hexagonal cadmium tin sulfide CdSnS2 (space group P6_3mc) | rVV10 | electron effective mass: 0.33 electron masses
CdZn3O4 (space group P-4m2) | SCAN | electron effective mass: 0.12 electron masses
ZnLi2SiS4 (space group Pmn21) | DFT (r2SCAN) | electron effective mass: 0.31 electron masses
tetragonal lanthanum yttrium vanadium oxide LaYV2O8 (space group I-4) | DFT (PBEsol) | electron effective mass: 1.99 electron masses
monoclinic yttrium silver lead sulfide YAgPb2S4 (space group P2/m) | hybrid DFT (HSE06) | electron effective mass: 0.31 electron masses
monoclinic rubidium barium thorium telluride Rb2BaThTe4 (space group P2/m) | r2SCAN+D3(BJ)-ATM+SOC | electron effective mass: 0.68 electron masses
rhombohedral Ag3F3O3W (space group R3) | DFT (r2SCAN) | electron effective mass: 0.63 electron masses
Mg3HfZr2Ir3Al3 (space group Imm2) | vdW-DF3-opt1 (remark: doubtful) | electron effective mass: 1.16 electron masses